Calculated properties

A neutral silicon-site vacancy (10-fold site) in HfTi₃C₂Si₂ in Pm, No. 6 (32-atom cell) was studied in r2SCAN, where its mean radial shift ⟨Δr⟩ of the defect's first neighbours (negative if inward) equals -0.061 Å and its max. displacement of host atoms equals 0.292 Å.
Within r2SCAN, a neutral O vacancy (next to 3 Bi and 1 Pb) in PbBiO2F in P21/m (30-atom cell) is found to have a mean radial shift ⟨Δr⟩ of the defect's first neighbours (negative if inward) of -0.043 Å and a max. displacement of host atoms of 0.813 Å.
A neutral Ag vacancy in Ni4AgIn in F-43m (24-atom cell) was studied in r2SCAN (remark: not the ground state; doubtful), where its mean radial shift ⟨Δr⟩ of the defect's first neighbours (negative if inward) equals -0.028 Å and its max. displacement of host atoms equals 0.172 Å.
A neutral selenium-on-arsenic antisite (site 3 of 3) in Sc₆As₅Se in C2/m, No. 12 (36-atom cell) was studied in r2SCAN, where its mean radial shift ⟨Δr⟩ of the defect's first neighbours (negative if inward) equals 0.055 Å and its max. displacement of host atoms equals 0.058 Å.
A neutral Y-on-Mg antisite in Mg3Y3PtGa2 in P31m (27-atom cell) was studied in r2SCAN, where its mean radial shift ⟨Δr⟩ of the defect's first neighbours (negative if inward) equals 0.057 Å and its max. displacement of host atoms equals 0.099 Å.
Within r2SCAN, a neutral tungsten-on-molybdenum antisite in WMoCrC₃ in P3m1, No. 156 (24-atom cell) is found to have a mean radial shift ⟨Δr⟩ of the defect's first neighbours (negative if inward) of -0.004 Å and a max. displacement of host atoms of 0.005 Å.
Within r2SCAN, a neutral In-on-As antisite (site 1 of 2) in In4NAs2Sb in R3m (32-atom cell) is found to have a mean radial shift ⟨Δr⟩ of the defect's first neighbours (negative if inward) of 0.128 Å and a max. displacement of host atoms of 0.153 Å.
A neutral silicon-on-germanium antisite (site 4 of 7) in Ge₇Si₃ in Cm, No. 8 (30-atom cell) was studied in r2SCAN, where its mean radial shift ⟨Δr⟩ of the defect's first neighbours (negative if inward) equals -0.038 Å and its max. displacement of host atoms equals 0.040 Å.
A neutral Pt vacancy in MgPt2Ga in P4/mmm (32-atom cell) was studied in r2SCAN, where its mean radial shift ⟨Δr⟩ of the defect's first neighbours (negative if inward) equals -0.032 Å and its max. displacement of host atoms equals 0.115 Å.
Within r2SCAN, a neutral cadmium-site vacancy (site 1 of 2) in MgCd₂Zn₃S₆ in P3m1, No. 156 (48-atom cell) is found to have a mean radial shift ⟨Δr⟩ of the defect's first neighbours (negative if inward) of -0.195 Å and a max. displacement of host atoms of 0.205 Å.
A neutral B vacancy in KZn2BO3Br2 in R32 (36-atom cell) was studied in r2SCAN, where its mean radial shift ⟨Δr⟩ of the defect's first neighbours (negative if inward) equals 0.033 Å and its max. displacement of host atoms equals 0.108 Å.
Within r2SCAN, a neutral aluminum-on-cobalt antisite in CoAl₄ in I4/mmm, No. 139 (25-atom cell) is found to have a mean radial shift ⟨Δr⟩ of the defect's first neighbours (negative if inward) of 0.065 Å and a max. displacement of host atoms of 0.135 Å.
Within r2SCAN, a neutral boron-site vacancy in Fe₃Ni₂₀B₆ in Fm3̄m, No. 225 (29-atom cell) is found to have a mean radial shift ⟨Δr⟩ of the defect's first neighbours (negative if inward) of -0.019 Å and a max. displacement of host atoms of 0.045 Å.
Within PBEsol, a neutral yttrium-site vacancy in Y₂IrGa in P4/mmm, No. 123 (32-atom cell) is found to have a mean radial shift ⟨Δr⟩ of the defect's first neighbours (negative if inward) of -0.160 Å and a max. displacement of host atoms of 1.588 Å.
A neutral molybdenum-on-manganese antisite in V₂MoMn in P4/mmm, No. 123 (32-atom cell) was studied in r2SCAN, where its mean radial shift ⟨Δr⟩ of the defect's first neighbours (negative if inward) equals 0.044 Å and its max. displacement of host atoms equals 0.044 Å.
Within r2SCAN, a neutral Sb-on-Ni antisite in LaNiSb2 in P4/nmm (32-atom cell) is found to have a mean radial shift ⟨Δr⟩ of the defect's first neighbours (negative if inward) of 0.356 Å and a max. displacement of host atoms of 0.384 Å.
A neutral copper-site vacancy in Sc₂IrCu in Fm3̄m, No. 225 (32-atom cell) was studied in r2SCAN, where its mean radial shift ⟨Δr⟩ of the defect's first neighbours (negative if inward) equals -0.049 Å and its max. displacement of host atoms equals 0.049 Å.
A neutral nitrogen-site vacancy (site 1 of 2) in YSc₂Ga₃N₆ in C2/m, No. 12 (36-atom cell) was studied in r2SCAN, where its mean radial shift ⟨Δr⟩ of the defect's first neighbours (negative if inward) equals 0.049 Å and its max. displacement of host atoms equals 0.154 Å.
A neutral rubidium-site vacancy (next to 6 O and 3 Pt) in Rb₂PdPtO₄ in Pm, No. 6 (32-atom cell) was studied in r2SCAN, where its mean radial shift ⟨Δr⟩ of the defect's first neighbours (negative if inward) equals 0.109 Å and its max. displacement of host atoms equals 0.223 Å.
Within r²SCAN+rVV10, a neutral sulfur-on-molybdenum antisite (site 1 of 2) in Ta₂Mo₂S₃Se₅ in P3m1, No. 156 (36-atom cell) is found to have a mean radial shift ⟨Δr⟩ of the defect's first neighbours (negative if inward) of 0.132 Å and a max. displacement of host atoms of 0.221 Å.
Within PBEsol, a neutral Ra vacancy in RaMn2Bi2 in I4/mmm (25-atom cell) is found to have a mean radial shift ⟨Δr⟩ of the defect's first neighbours (negative if inward) of -0.036 Å and a max. displacement of host atoms of 0.093 Å.
A neutral zirconium-on-aluminum antisite (next to 5 Al, 8 Cu and 1 Zr) in ZrCu₇Al₅ in Cm, No. 8 (26-atom cell) was studied in r2SCAN, where its mean radial shift ⟨Δr⟩ of the defect's first neighbours (negative if inward) equals 0.049 Å and its max. displacement of host atoms equals 0.137 Å.
Within r2SCAN, a neutral manganese-on-iron antisite (site 2 of 3) in MnFe₃B₄ in Pmm2, No. 25 (32-atom cell) is found to have a mean radial shift ⟨Δr⟩ of the defect's first neighbours (negative if inward) of 0.001 Å and a max. displacement of host atoms of 0.005 Å.
Within PBEsol, a neutral O vacancy (next to 2 Mg and 2 Ti) in MgTiO3 in P-1 (30-atom cell) is found to have a mean radial shift ⟨Δr⟩ of the defect's first neighbours (negative if inward) of 0.044 Å and a max. displacement of host atoms of 0.164 Å.
A neutral Mo-on-Ni antisite in double perovskite Ba2MoNiO6 in Fm-3m (40-atom cell) was studied in r2SCAN (remark: not the ground state), where its mean radial shift ⟨Δr⟩ of the defect's first neighbours (negative if inward) equals -0.048 Å and its max. displacement of host atoms equals 0.048 Å.
A neutral Te-on-Bi antisite (site 2 of 2) in Ba8Bi5Te in I-4 (28-atom cell) was studied in r2SCAN, where its mean radial shift ⟨Δr⟩ of the defect's first neighbours (negative if inward) equals 0.029 Å and its max. displacement of host atoms equals 0.061 Å.
Within r2SCAN, a neutral chromium-on-arsenic antisite in BaCuCrAs₂ in I4̄m2, No. 119 (25-atom cell) is found to have a mean radial shift ⟨Δr⟩ of the defect's first neighbours (negative if inward) of -0.214 Å and a max. displacement of host atoms of 0.344 Å.
Within r2SCAN, a neutral P vacancy (site 6 of 6) in Ga7P6Sb in R3m (42-atom cell) is found to have a mean radial shift ⟨Δr⟩ of the defect's first neighbours (negative if inward) of -0.325 Å and a max. displacement of host atoms of 0.445 Å.
Within PBEsol, a neutral tungsten-on-molybdenum antisite in W₂MoN₃ in P6̄m2, No. 187 (24-atom cell) is found to have a mean radial shift ⟨Δr⟩ of the defect's first neighbours (negative if inward) of -0.016 Å and a max. displacement of host atoms of 0.098 Å.
Within r2SCAN, a neutral rhodium-site vacancy in RhSn₄ in C2/m, No. 12 (30-atom cell) is found to have a mean radial shift ⟨Δr⟩ of the defect's first neighbours (negative if inward) of -0.057 Å and a max. displacement of host atoms of 0.117 Å.
A neutral gallium-site vacancy in GaAl₅ in P3̄m1, No. 164 (24-atom cell) was studied in r2SCAN, where its mean radial shift ⟨Δr⟩ of the defect's first neighbours (negative if inward) equals -0.037 Å and its max. displacement of host atoms equals 0.076 Å.
Within r2SCAN, a neutral silver-on-platinum antisite in PtPdAgGa in P4mm, No. 99 (32-atom cell) is found to have a mean radial shift ⟨Δr⟩ of the defect's first neighbours (negative if inward) of 0.013 Å and a max. displacement of host atoms of 0.057 Å.